Calculated properties

Task: estimate the DFT-HSE06 result for Pt3Te2Se (R32).
Answer: N(E) within ~0.4 eV of EF 0.448 states/eV per atom

Task: estimate the DFT-PBEsol result for the (100) surface of PbBa2F6 (#71) (d_slab = 6.4 Å).
Answer: theoretical Eg^dir 4.879 eV

Task: estimate the r2SCAN0 result for CaLi2Br4 (#12).
Answer: theoretical largest eigenvalue gap in the neighborhood of the Fermi level 7.036 eV and theoretical E_gap (HOMO-LUMO) 7.036 eV

Task: estimate the DFT-PBEsol result for Mo6W5V (#71).
Answer: Debye temperature ΘD from the average sound velocity 418.7 K

Task: estimate the MACE-MPA-0 (machine-learned potential) result for Ni9Y2La (#166).
Answer: atomic volume 14.8 Å³/atom

Task: estimate the optB86b-vdW result for Al substituting for Ge in Rh3Ge2 (P-3m1) (1 in 12) (remark: doubtful).
Answer: N(E) within ~0.4 eV of EF 0.338 states/eV per atom

Q: What does DFT-HSE06 give for a neutral N-on-Br antisite in Ba2CN2BrI (Cm) (28-atom cell)?
A: The theoretical largest eigenvalue gap in the neighborhood of the Fermi level is 2.886 eV, the theoretical E_gap (HOMO-LUMO) is 2.886 eV and the M_tot per cell is 2 μ_B.

Q: What does r2SCAN+D3(BJ) give for TiVGe (I4/mmm)?
A: The atomic volume is 14.7 Å³/atom.